| compound | space group | functional | compression modulus [GPa] |
|---|---|---|---|
| Fe2PtPd2Ni3 | Pmm2 | PET-OMat-S (machine-learned potential) | 121 |
| WMoN₂ | #12 | MACE-MPA-0 (machine-learned potential) | 445 |